Calculated properties

Task: estimate the SevenNet-l3i5 (machine-learned potential) result for Ca₆As₂I₃Br₃ (P4̄m2).
Answer: average volume per atom 32.7 Å³ per atom